DFT results

formula & space group & case & theory & remark & result \\
\hline
rutile (titanium dioxide) & - & H–Al defect pair (H_i–Al_Ti), charge -1, spin 1/2, about C1 symmetry, nucleus: O with 3 Ti at 1.87 to 2.03 Å, 2.03 Å from the atom with the most spin, the lower in isotropic coupling's size of 2 such & r²SCAN on HSE06 geometries & - & N↑ − N↓ in the atom's Voronoi cell 0.010 electrons \\
ordered Hf0.5Zr0.5O2 & Pc & Zr-site Y (Y_Zr), polar orthorhombic phase, Hf and Zr in alternate (001) planes, charge +1, spin 1, about C1 symmetry, nucleus: Y with 8 O at 2.14 to 3.04 Å, part of the defect, 2.38 Å from the atom with the most spin & r²SCAN on HSE06 geometries & a lower, rearranged state exists & N↑ − N↓ in the atom's Voronoi cell -0.006 electrons \\
disilicon dinitride oxide (Si2N2O) & Cmc21 & B–B defect pair (B_Si–B_Si), charge -1, spin 1/2, about C1 symmetry, nucleus: Si with 1 O at 1.62 Å and 3 N at 1.71 to 1.79 Å, 1.79 Å from the atom with the most spin & HSE06 & - & N↑ − N↓ in the atom's Voronoi cell 0.005 electrons; l = 0 projected spin population in the atom's PAW sphere -0.004 electrons; p-orbital spin population in the atom's PAW sphere -0.007 electrons; d-orbital spin population in the atom's PAW sphere 0.006 electrons \\
monoclinic hafnium oxide & - & Cu–Zr defect pair (Cu_i–Zr_Hf), charge 0, spin 1/2, about C1 symmetry, nucleus: Hf with 7 O at 2.04 to 2.25 Å, 3.41 Å from the atom with the most spin & PBEsol on HSE06 geometries & this charge is never the stable one & N↑ − N↓ in the atom's Voronoi cell 0.015 electrons \\